Calculated properties

When Ni$_4$Au$_2$Ag$_3$ intermetallic (C2/m, No. 12) is calculated with PBEsol+DMFT, the largest persistent d-electron local moment in the paramagnet is 0.475 Bohr magnetons, the maximum equal-time d-shell moment is 1.009 Bohr magnetons and the quasiparticle mass enhancement is 2.986.
When the palladium telluride PdTe (Fm$\bar{3}$m, No. 225) is calculated with PBEsol+DMFT, the largest persistent d-electron local moment in the paramagnet is 0.036 Bohr magnetons, the maximum equal-time d-shell moment is 0.779 Bohr magnetons and the quasiparticle mass enhancement is 1.037.
When the lanthanum copper oxide La$_2$Cu$_2$O$_5$ (Pbam, No. 55) (biaxially strained by +0.8% in the (100) plane) is calculated with PBEsol+DMFT, the largest persistent d-electron local moment in the paramagnet is 0.779 Bohr magnetons and the maximum equal-time d-shell moment is 0.921 Bohr magnetons.
When the titanium chromium aluminum carbide TiCr$_2$AlC$_2$ (P6$_3$/mmc, No. 194) (pressurized to 5 GPa) is calculated with PBEsol+DMFT, the largest persistent d-electron local moment in the paramagnet is 0.494 Bohr magnetons, the maximum equal-time d-shell moment is 1.956 Bohr magnetons and the quasiparticle mass enhancement is 1.477.
When Fe$_7$Cr$_6$ intermetallic (R$\bar{3}$m, No. 166) (biaxially strained by -1% in the (0001) plane) is calculated with PBEsol+DMFT, the largest persistent d-electron local moment in the paramagnet is 0.567 Bohr magnetons, the maximum equal-time d-shell moment is 2.208 Bohr magnetons and the quasiparticle mass enhancement is 1.569.
When CrLaCl$_2$F$_4$ (I4/mmm, No. 139) ((001)-plane biaxial strain: +2%, cell clamped out of plane) is calculated with PBEsol+DMFT, the largest persistent d-electron local moment in the paramagnet is 2.961 Bohr magnetons and the maximum equal-time d-shell moment is 3.065 Bohr magnetons.
We ran PBEsol+DMFT on Y$_2$IrCo$_3$ intermetallic (R$\bar{3}$m, No. 166) and found that its largest persistent d-electron local moment in the paramagnet is 0.514 Bohr magnetons, its maximum equal-time d-shell moment is 1.542 Bohr magnetons and its quasiparticle mass enhancement is 1.823.
We ran PBEsol+DMFT on the palladium tantalum oxide PdTa$_2$O$_6$ (Cmmm, No. 65) and found that its largest persistent d-electron local moment in the paramagnet is 1.553 Bohr magnetons and its maximum equal-time d-shell moment is 1.681 Bohr magnetons.
When CrZn$_{12}$ intermetallic (Im$\bar{3}$, No. 204) (with the lattice vectors of CrAl$_{12}$) is calculated with PBEsol+DMFT, the largest persistent d-electron local moment in the paramagnet is 2.958 Bohr magnetons and the maximum equal-time d-shell moment is 3.293 Bohr magnetons.
When D03 Fe$_3$Si is calculated with PBEsol+DMFT, the largest persistent d-electron local moment in the paramagnet is 2.307 Bohr magnetons and the maximum equal-time d-shell moment is 2.582 Bohr magnetons.
When Mg$_3$TiRh$_4$ intermetallic (P4/mmm, No. 123) (+2.4% strain applied along the [001] axis) is calculated with PBEsol+DMFT, the largest persistent d-electron local moment in the paramagnet is 0.088 Bohr magnetons, the maximum equal-time d-shell moment is 1.542 Bohr magnetons and the quasiparticle mass enhancement is 1.113.
We ran PBEsol+DMFT on the tin vanadium molybdenum selenide Sn$_2$VMo$_2$Se$_{10}$ (P$\bar{3}$m1, No. 164) (with the lattice vectors of Sn$_2$VMo$_2$S$_{10}$) and found that its largest persistent d-electron local moment in the paramagnet is 1.025 Bohr magnetons, its maximum equal-time d-shell moment is 2.079 Bohr magnetons and its quasiparticle mass enhancement is 1.636.